DFT-r2SCAN run on Ca-Cu-Sn compound CaCu2Sn [Fm-3m] finished: net magnetic moment = 0.00 μB per atom
r2SCAN+rVV10 run on potassium copper iron selenide (KCuFe2Se4) [P2] finished: net magnetic moment = 0.00 μB per atom
DFT-r2SCAN run on Ac1 I1 S1 [R-3m] finished: net magnetic moment = 0.00 μB per atom
DFT-r2SCAN run on Th3Ni3Sn4 [I-43d] finished: net magnetic moment = 0.00 μB per atom
DFT-PBE run on ZnWO4 [Cmcm] finished: net magnetic moment = 0.00 μB per atom
r2SCAN+U run on potassium manganese vanadium oxide (KMnVO4) [I-4] finished: net magnetic moment = 0.00 μB per atom
DFT-r2SCAN run on KCaBi [P-62m] finished: net magnetic moment = 0.00 μB per atom
r2SCAN+U run on rubidium cerium fluoride (Rb2CeF6) [Cmcm] finished: net magnetic moment = 0.00 μB per atom
DFT-r2SCAN run on Be1 N2 O2 Zr2 [P2_12_12] finished: net magnetic moment = 0.00 μB per atom
r2SCAN+rVV10 run on cesium neptunium bromide (Cs2NpBr6) [Fm-3m] finished: net magnetic moment = 0.00 μB per atom
DFT-PBE run on Ti-Ta-Nb compound TiTaNb [I4mm] finished: net magnetic moment = 0.00 μB per atom
DFT-r2SCAN run on O6 Sr2 Te1 Zn1 [Fm-3m] finished: net magnetic moment = 0.00 μB per atom
DFT-PBE run on potassium praseodymium telluride (KPrTe2) [R-3m] (remark: 4f moments left out) finished: net magnetic moment = 0.00 μB per atom
DFT-r2SCAN run on BaBi2O2F4 [I4/mmm] finished: net magnetic moment = 0.00 μB per atom
DFT-PBEsol run on B1 Li1 O4 Zn2 [Pc] finished: net magnetic moment = 0.00 μB per atom
DFT-PBE run on KMgFeH7 [R3] finished: net magnetic moment = 0.00 μB per atom
r2SCAN+rVV10 run on radium zirconium sulfide (RaZrS3) [Pm-3m] finished: net magnetic moment = 0.00 μB per atom
r2SCAN+rVV10 run on strontium cobalt hydride (Sr2CoH5) [I4mm] finished: net magnetic moment = 0.00 μB per atom
DFT-r2SCAN run on F1 Lu1 Se1 [I4/mmm] finished: net magnetic moment = 0.00 μB per atom
DFT-r2SCAN run on Br3 Cs1 Si1 [R3m] finished: net magnetic moment = 0.00 μB per atom
r2SCAN+U run on CaCoF4 [P2/c] finished: net magnetic moment = 0.00 μB per atom
r2SCAN+rVV10 run on palladium chloride (PdCl3) [R-3] finished: net magnetic moment = 0.00 μB per atom
r2SCAN+U run on calcium chromium osmium oxide (Ca2CrOsO6) [R-3] finished: net magnetic moment = 0.00 μB per atom
DFT-r2SCAN run on chromium fluoride (Cr2F5) [P-1] finished: net magnetic moment = 0.00 μB per atom
DFT-r2SCAN run on KMo4S8 [P-6m2] finished: net magnetic moment = 0.00 μB per atom
DFT-PBE run on Hf-Ir compound Hf3Ir [Pm-3n] finished: net magnetic moment = 0.00 μB per atom
DFT-r2SCAN run on molybdenum ruthenium hydride (MoRu2H3) [P3m1] finished: net magnetic moment = 0.00 μB per atom
DFT-PBE run on K2SnAs2S6 [P-3] finished: net magnetic moment = 0.00 μB per atom
DFT-r2SCAN run on Eu2OsH6 [I4/mmm] finished: net magnetic moment = 1.56 μB per atom
rev-vdW-DF2 run on NHS2F6 [P1] finished: net magnetic moment = 0.00 μB per atom
DFT-r2SCAN run on CrB-type YbSi [Cmcm] finished: net magnetic moment = 0.00 μB per atom
DFT-HSE06 run on magnesium manganese selenide (MgMn4Se5) [I-4] finished: net magnetic moment = 0.00 μB per atom